Simulation summary

We ran r²SCAN on boron trapped by the nitrogen vacancy in zirconium(III) nitride (ZrN) [Fm3̄m] (remark: not checked against measurements) and found that its log10 of the vacancies per host atom needed to trap half of the B (100 °C) is -63.3, its log10 of the vacancies per host atom needed to trap half of the B (400 °C) is -34.8 and its log10 of the vacancies per host atom needed to trap half of the B (800 °C) is -21.6.

When boron trapped by the titanium vacancy in dititanium nitride (Ti₂N) [P4₂/mnm] is calculated with r2SCAN+rVV10 on rescaled r2SCAN geometries (remark: not checked against measurements), the log10 of the vacancies per host atom needed to trap half of the B (100 °C) is -4.3, the log10 of the vacancies per host atom needed to trap half of the B (400 °C) is -2.4 and the log10 of the vacancies per host atom needed to trap half of the B (800 °C) is -1.5.

We ran r²SCAN on boron trapped by the silicon vacancy in dipalladium silicide (Pd₂Si) [P6̄2m] (energetically preferred site on the Si sublattice) (remark: not checked against measurements; includes the vacancy's move to another kind of site) and found that its log10 of the vacancies per host atom needed to trap half of the B (100 °C) is -21.7, its log10 of the vacancies per host atom needed to trap half of the B (400 °C) is -12.2 and its log10 of the vacancies per host atom needed to trap half of the B (800 °C) is -7.8.

We ran r²SCAN on boron trapped by the aluminum vacancy in platinum dialuminide (PtAl₂) [Fm3̄m] (remark: not checked against measurements; the lowest interstitial has a host atom off its site, which may take a high barrier to reach; in the undisturbed crystal it would dissolve less, bind to vacancies much more strongly and perhaps move faster) and found that its log10 of the vacancies per host atom needed to trap half of the B (100 °C) is -14.8, its log10 of the vacancies per host atom needed to trap half of the B (400 °C) is -8.4 and its log10 of the vacancies per host atom needed to trap half of the B (800 °C) is -5.4.

We ran RPBE on rescaled r2SCAN geometries on boron trapped by the nitrogen vacancy in tantalum(III) nitride (TaN) [P6̄2m] (remark: not checked against measurements) and found that its log10 of the vacancies per host atom needed to trap half of the B (100 °C) is -57.8, its log10 of the vacancies per host atom needed to trap half of the B (400 °C) is -31.8 and its log10 of the vacancies per host atom needed to trap half of the B (800 °C) is -19.7.

When boron trapped by the tantalum vacancy in AlTa₂C [P6₃/mmc] is calculated with RPBE on rescaled r2SCAN geometries (remark: not checked against measurements; the lowest interstitial has a host atom off its site, which may take a high barrier to reach; in the undisturbed crystal it would dissolve less, bind to vacancies more strongly and perhaps move faster; a site further from the vacancy may bind it more), the log10 of the vacancies per host atom needed to trap half of the B (100 °C) is -0.8, the log10 of the vacancies per host atom needed to trap half of the B (400 °C) is -1.0 and the log10 of the vacancies per host atom needed to trap half of the B (800 °C) is -1.2.